Simulation summary

According to rVV10, COSe [R3m] has an atomic volume of 22.3 Å³/atom.
At the HSE06 level, Au3CuS2 [I41/amd] (remark: doubtful: it includes the strain energy of another functional's geometry) shows an E_f of -0.07 eV/atom.